First-principles data

formula & space group & case & functional & remark & change in relaxed work of separation per F atom (bulk-to-surface segregation energy, negative if embrittling) [eV] & change in relaxed work of separation ΔW$_{sep}$/W$_{sep}$,0 relative to the pure crystal [%] & energy per unit cross-sectional area to cleave into two relaxed surfaces [J m⁻²] \\
\hline
Co & P6$_3$/mmc, hexagonal & (0001) cleavage through a layer of interstitial F, F coverage 4.78 atoms nm⁻² or 1 per 4 primitive 1×1 cells, no net cell charge, cleavage through a 1.98 Å interlayer gap & r²SCAN on rescaled PBEsol geometries & not checked against measurements & -4.78 & -82.7 & 0.758 \\